Simulation summary

HLE17 run on InCl3, sheet, on the lattice of InBr3 finished: E_vac − E_CBM = 6.20 eV
GGA-PBEsol run on ZrZnInAl (space group Pmmm) finished: density of electronic states g(E) within roughly 0.2 eV on either side of the Fermi level = 0.260 states/eV per atom, average band velocity magnitude at EF = 8.019 10⁵ m/s, VRH shear modulus G = 68.27 GPa, polycrystalline Young's modulus (Hill) = 168.2 GPa, Poisson's ratio (Hill) = 0.232, longitudinal wave velocity of the polycrystalline aggregate = 5.330 km/s